First-principles data

formula, space group, system, functional, remark, substitution energy [eV]
pyrite-type ZnO2, -, "point defect Al_Zn, 1 in every 16 substituted", r²SCAN, -, -1.73
tetragonal YPt3As, "I4mm, tetragonal", "point defect Au_Pt (8-fold site), 1 in every 15 substituted", r²SCAN, -, 0.98
CdBr2, -, "Zn substituting for Cd in a sheet, 1 in 12", HSE06, -, 0.21
cubic Rb2PbZnF6, "Fm-3m, cubic", "point defect O_F, 1 in every 24 substituted", r²SCAN, -, 3.51
rhombohedral Sr3CoRuO6, "R-3c, rhombohedral", "point defect Ta_Ru, 1 in every 4 substituted", HSE06, doubtful: it includes the strain energy of another functional's geometry, -5.59
Mg9Si5, P63/m, "Sn substituting for Mg (4-fold site), 1 in 18", GGA-PBEsol, -, 0.99
tetragonal MgLa3Al2, "P4/mmm, tetragonal", "point defect Ni_Al, 1 in every 8 substituted", LDA, doubtful: it includes the strain energy of another functional's geometry, 0.37
trigonal CrAlF6, "P-31c, trigonal", "point defect Hg_Al, 1 in every 6 substituted", GAM, doubtful: it includes the strain energy of another functional's geometry, 8.55